DFT results

When the (011) surface of CaGa2S4 in Cccm is calculated with r2SCAN+rVV10, the surface formation energy is 0.38 J/m².
When GaErO3 in P63cm is calculated with DFT (r2SCAN), the shear modulus G is 85 GPa and the modulus of elasticity in tension is 221 GPa.
When ScNiRa2PO3 in P4/nmm is calculated with DFT (r2SCAN), the formation energy per atom is -2.47 eV atom⁻¹.
We ran DFT (r2SCAN) on a neutral N vacancy in ZnMoN2 in P63mc and found that its vacancy-induced change in total magnetic moment is 1 Bohr magnetons.
When the alpha-MoGe2 (102) surface is calculated with RPBE, the O adsorption energy (RPBE) is -0.34 eV, the C adsorption energy (RPBE) is 2.21 eV and the ΔE_C* − ΔE_O* (RPBE) is 2.55 eV.
We ran DFT (r2SCAN) on the WTi (310) surface in Fd-3m and found that its surface formation energy is 2.66 J/m².
In the lab, ZrSi (Pnma) shows a density of 5.56 g/cm³ (B27 orthorhombic). When FeB-type ZrSi is calculated with r2SCAN+rVV10, the crystal density is 5.64 g/cm³, the signed distance to the hull of all other phases (positive above) is -104 meV atom⁻¹, the cohesive energy (E_coh) is 6.40 eV atom⁻¹ and the DOS(EF) is 0.22 per eV per atom.
When a neutral vacancy on the iridium sublattice in Ir3Ti5 in P4/mmm (Ir-rich) is calculated with DFT (r2SCAN), the energy of formation is 1.65 eV.